DFT results

crystal	symmetry	method	largest spin moment on one atom [μB]
PtFeGe2O6	Cmmm	r²SCAN	3.640
CsScMnBr6	P312	MS1	4.546